Simulation summary

Q: What does rev-vdW-DF2 give for neutral antisite Sb on the Te sublattice (site 5 of 5) in ordered BiSbS0.5Te2.5 in No. 8 (supercell of 30 atoms)?
A: The theoretical gap between the highest occupied and lowest unoccupied levels is 0.000 eV.

Task: estimate the DFT (PBEsol) result for Ti2WGe2 in No. 127.
Answer: bulk modulus K 180 GPa

Task: estimate the HSEsol result for Nb at the W position in hexagonal WC (on 1 of 18 sublattice sites).
Answer: electronic DOS in a window of about ±0.4 eV centered on the Fermi energy 0.146 states/eV per atom

Q: What does r2SCAN meta-GGA give for the (100) face of RuB2 in No. 59 (8.6 Å thin film)?
A: The WF is 5.05 eV.

Task: estimate the vdW-DF3-opt1 result for the (001) face of HfRhAl in No. 62 (11.2 Å thin film).
Answer: electronic DOS in a window of about ±0.2 eV centered on the Fermi energy 0.582 states/eV per atom

Q: What does DFT (PBEsol) give for LaYAu4 in No. 123?
A: The formation enthalpy is -0.79 eV per atom.

Task: estimate the DFT-LDA result for Bi substituting for Te (next to 2 Cu and 2 Zr) in Cu2ZrTe3 in C2/m (1 in 12).
Answer: electronic DOS in a window of about ±0.4 eV centered on the Fermi energy 0.260 states/eV per atom

Task: estimate the r2SCAN meta-GGA result for Co5Pd4Ni in No. 156.
Answer: electronic DOS in a window of about ±0.4 eV centered on the Fermi energy 0.878 states/eV per atom, spin polarization near the Fermi level -67.38 % and max. atomic spin moment ms 2.164 μ_B

Q: What does r2SCAN meta-GGA give for a sheet of MgSc2Br6 in No. 12 (layer count 1)?
A: The electronic DOS in a window of about ±0.2 eV centered on the Fermi energy is 0.649 states/eV per atom.

Task: estimate the SG4 result for In substituting for Sn (site 2 of 3) in AuCu2Sn3 in P-3m1 (1 in 18) (remark: doubtful: it includes the strain energy of another functional's geometry).
Answer: substitution energy 0.08 eV

Q: What does rev-vdW-DF2 give for ScHfSn in No. 129?
A: The electronic DOS in a window of about ±0.2 eV centered on the Fermi energy is 0.694 states/eV per atom.

Task: estimate the TM result for SrLaAl2O6 in No. 123.
Answer: electronic DOS in a window of about ±0.4 eV centered on the Fermi energy 0.578 states/eV per atom

Task: estimate the BLYP result for LaPd6Bi in No. 123.
Answer: electronic DOS in a window of about ±0.4 eV centered on the Fermi energy 0.368 states/eV per atom

Q: What does DFT-LDA give for the (0001) surface of C40 NbSi2 in P6222 (8.8 Å film) (remark: doubtful: it includes the strain energy of another functional's geometry)?
A: The specific surface energy is 2.59 J/m2.

Q: What does r2SCAN meta-GGA give for a neutral Y-on-Ca antisite in CaY2Se4 in P2/m (28-atom cell)?
A: The average outward displacement of the defect's nearest neighbors is -0.061 Å and the maximum displacement of a host atom from its unrelaxed position is 0.072 Å.

Q: What does r2SCAN meta-GGA give for the (11-20) face of Ti2V2C3N in No. 166 (5.9 Å thin film)?
A: The theoretical Eg is 0.00 eV.

Task: estimate the r²SCAN+D3(BJ) result for Li3NbO4 in No. 139.
Answer: theoretical direct band gap 1.663 eV

Task: estimate the HSE06 hybrid DFT result for MoCo5 in No. 189 (remark: doubtful: it includes the strain energy of another functional's geometry).
Answer: formation enthalpy 0.23 eV per atom

Q: What does HSE06 hybrid DFT give for the (10-11) face of CoAs2O6 in No. 162 (12.1 Å thin film) (remark: not the ground state)?
A: The average nearest-neighbor distance is 1.821 Å, the slab thickness between the outermost nuclei is 11.26 Å and the minimum atomic pair distance r_min is 1.683 Å.

Q: What does BEEF-vdW give for ordered Sn0.125Ge0.25Si0.625 in No. 156?
A: The electronic DOS in a window of about ±0.4 eV centered on the Fermi energy is 0.116 states/eV per atom.

Q: What does PET-MAD-S 1.6+D3(BJ) (machine-learned potential) give for ZrSn3S8 in No. 156?
A: The C44 is 8.57 GPa and the polycrystalline Poisson's ratio ν (Hill average) is 0.261.

Q: What does HSEsol give for the (110) face of Sc4AgZn5 in No. 123 (9.3 Å thin film)?
A: The electronic DOS in a window of about ±0.2 eV centered on the Fermi energy is 0.612 states/eV per atom.

Q: What does WC give for the (010) face of BaAg5Zn2 in No. 71 (11.4 Å thin film)?
A: The WF is 3.27 eV.

Task: estimate the HSE06 hybrid DFT result for Zr2Ta2MoC5 in Imm2.
Answer: theoretical Eg 0.00 eV

Q: What does PET-OMAD-S (machine-learned potential) give for La6NSe3S2 in No. 12?
A: The bulk modulus K is 74 GPa.

Task: estimate the HSE06 hybrid DFT result for a neutral vacant N site (site 2 of 4) in Ti4NbCN4 in No. 160 (40-atom cell, μi = μi(pure element)) (remark: doubtful: it includes the strain energy of another functional's geometry).
Answer: E_f 2.49 eV

Task: estimate the rev-vdW-DF2 result for a neutral Cl vacancy in BrCl in Cmcm (32-atom cell).
Answer: cell spin magnetic moment 0.993 μ_B and max. atomic spin moment ms 0.143 μ_B

Task: estimate the HSE06 hybrid DFT result for Rb2TiBrCl5 in I4mm.
Answer: bulk modulus K 11 GPa

Q: What does r²SCAN+SOC give for Br at the Cl position in Cs2NbClI5 in No. 107 (on 1 of 4 sublattice sites)?
A: The electronic DOS in a window of about ±0.4 eV centered on the Fermi energy is 0.747 states/eV per atom.

Q: What does HISS give for the (110) face of Fr2NaInF6 in No. 225 (12.7 Å thin film)?
A: The ionization energy is 9.67 eV.

Q: What does HSE06 hybrid DFT give for ZrIr2Ni in No. 123?
A: The C33 is 387.9 GPa, the C44 is 162.9 GPa and the polycrystalline Poisson's ratio ν (Hill average) is 0.274.

Q: What does vdW-DF2 give for the (001) face of Au6Sn2Bi in No. 15 (7.0 Å thin film) (remark: doubtful: it includes the strain energy of another functional's geometry)?
A: The specific surface energy is 0.28 J/m2.